r2SCAN run on Pb2Eu6NF (Fm-3m) finished: calculated bandgap = 0.00 eV
r2SCAN+rVV10 run on LiCsO (P21/m) finished: calculated bandgap = 3.15 eV
PBE run on Na2MnCl4 (Pbam) finished: highest magnetic moment on any atom = 4.35 μ_B, saturation magnetization = 0.00 T, E(lowest non-FM order) − E(FM) = -8 meV per magnetic atom
r2SCAN+U run on LiRuWO6 (P-421m) finished: cell volume per atom = 10.8 Å³ per atom
PBE run on rock-salt PbTe finished: E_form = -0.41 eV per atom [experiment: formation enthalpy -16.7 kcal/mol, or -0.362 eV/atom (altaite)]
r2SCAN run on CsCl-type RuSi finished: calculated density = 8.67 g/cm3, E_compound − E_competing phases = 10 meV atom⁻¹, cohesive energy = 6.13 eV per atom, density of states at the Fermi level = 0.12 per eV per atom [experiment: density 8.5 g/cm³ (β, B2)]
r2SCAN run on PdRb2Br4 (C2/m) finished: calculated density = 3.85 g/cm3, E_compound − E_competing phases = 32 meV atom⁻¹, cohesive energy = 2.89 eV per atom
r2SCAN+rVV10 run on LiNbCl6 (R3) finished: E_form = -1.71 eV per atom